crystal & space group & system & functional & remark & result \\
\hline
cubic V3PdN & Pm-3m & - & DFT-LDA & - & DOS near EF (about ±0.2 eV) 0.955 states/eV per atom \\
YNi4Ga & Cmmm & - & MS1 & - & DOS near EF (about ±0.2 eV) 0.566 states/eV per atom \\
rhombohedral Hf2Zr3Rh & R-3m & at the lattice parameters of Hf2Ti3Rh & LAK & - & DOS near EF (about ±0.2 eV) 0.923 states/eV per atom \\
tetragonal AlHf4N4 & I4/m & - & DFT-LDA & - & DOS near EF (about ±0.2 eV) 0.434 states/eV per atom \\
hexagonal MoAl & P6_3/mmc & - & HSE06 hybrid DFT & - & DOS near EF (about ±0.2 eV) 0.485 states/eV per atom; ⟨vF⟩ 7.339 10⁵ m/s \\
tetragonal Ta3W2Ni & P4/mmm & - & DFT-LDA & - & DOS near EF (about ±0.2 eV) 1.080 states/eV per atom \\
rhombohedral BaIrZnIn & R3m & - & r²SCAN+rVV10 & - & DOS near EF (about ±0.2 eV) 0.651 states/eV per atom; ⟨vF⟩ 3.631 10⁵ m/s \\
Al4N3P & P3m1 & - & DFT-LDA & - & DOS near EF (about ±0.2 eV) 0.086 states/eV per atom \\
orthorhombic Zr2Nb2CN3 & Cmmm & - & DFT (PBEsol) & - & DOS near EF (about ±0.2 eV) 0.369 states/eV per atom; VRH shear modulus G 166.5 GPa; Hill-averaged Young's modulus 417.0 GPa; VRH Poisson's ratio 0.252; polycrystalline longitudinal sound velocity 8.067 km s⁻¹; transverse wave speed cT in a polycrystalline solid 4.645 km s⁻¹ \\
tetragonal MgFeNi2C & P4/mmm & -1.5% axial strain in the [100] direction & r2SCAN meta-GGA & - & DOS near EF (about ±0.2 eV) 0.550 states/eV per atom; near-EF spin polarization 14.33 %; highest spin magnetic moment among all atomic sites 2.398 Bohr magnetons \\
HfTaMo4 & Cmmm & on the lattice of TiTaMo4 & r2SCAN meta-GGA & - & DOS near EF (about ±0.2 eV) 0.479 states/eV per atom; direction-averaged ωp 6.777 eV; bulk resistivity × MFP, directional mean 8.636 10⁻¹⁶ Ω m² \\
cubic Co3Ni & Pm-3m & at 1.5 GPa & DFT-LDA & - & DOS near EF (about ±0.2 eV) 1.074 states/eV per atom; ⟨vF⟩ 2.882 10⁵ m/s; near-EF spin polarization -67.34 %; highest spin magnetic moment among all atomic sites 1.593 Bohr magnetons \\
Sr2Ag2SiGe & P4mm & - & mBEEF & - & DOS near EF (about ±0.2 eV) 0.534 states/eV per atom \\
rhombohedral VNbCN & R-3m & - & HSE06 hybrid DFT & - & DOS near EF (about ±0.2 eV) 0.329 states/eV per atom \\
rock-salt tantalum monocarbide & Fm-3m & under biaxial strain of +1.6% in the (110) plane, other dimensions fixed & HSE03+SOC & - & DOS near EF (about ±0.2 eV) 0.272 states/eV per atom; ⟨vF⟩ 11.10 10⁵ m/s; energy relative to the unstrained structure 14.23 meV atom⁻¹; average in-plane stress (tensile positive) 12.48 GPa \\
Pt3Ag5 & R-3m & - & OFR2 & doubtful & DOS near EF (about ±0.2 eV) 0.366 states/eV per atom \\